Simulation summary

We ran EV93 on LaAsO4 (I41/amd) and found that its mean electron mass is 0.83 m_e. We ran DFT-LDA on In3Al3As4P2 (Cm) and found that its mean electron mass is 0.08 m_e. When Ge2H4O2SSe (Pc) (pressurized to 1 GPa) is calculated with HSE06+D3, the mean electron mass is 0.66 m_e. When C6H7NO3 (P21/m) (pressurized to 3 GPa) is calculated with HSE03, the mean electron mass is 2.40 m_e. We ran GGA-PBEsol on BeMg3S2Se2 (R3m) and found that its mean electron mass is 0.24 m_e. We ran vdW-DF3-opt2 on Rb2CaMgBi2 (P-4m2) and found that its mean electron mass is 0.09 m_e. When SrTiPb2O6 (P4mm) is calculated with GGA-PBEsol, the mean electron mass is 0.30 m_e. When Al3N2P (Cmc21) is calculated with SCAN+rVV10, the mean electron mass is 0.39 m_e. When PbSbAsO6 (P312) (constrained to the BaSbAsO6 lattice) is calculated with SCAN, the mean electron mass is 0.34 m_e. We ran HSE06 hybrid DFT on SnO2 (P21/c) and found that its mean electron mass is 0.26 m_e. Experiment gives SnO2 (P42/mnm) an electron mass of 0.3 m_e (density-of-states). When alpha-cristobalite SiO2 (P41212) ([001]–[100] shear strain: +4.5%) is calculated with HSE06 hybrid DFT, the mean electron mass is 0.55 m_e. Measurements on SiO2 (amorphous) find an electron mass of 0.5 m_e (film, tunnelling effective mass, thermally grown thin oxide, Fowler-Nordheim tunnelling). When PbGeGa2F10 (C2) is calculated with GGA-PBEsol, the mean electron mass is 0.61 m_e.